DFT results

r²SCAN predicts that Al8 Ni1 Zr2 in P4/mmm has a resistivity from phonons at 300 K (in the basal plane) of 21.29 μΩ cm, a resistivity from phonons at 300 K (along c) of 36.34 μΩ cm, an electron-phonon coupling constant λ of 0.439 and an electrons' mean free path at 300 K of 6.748 nm.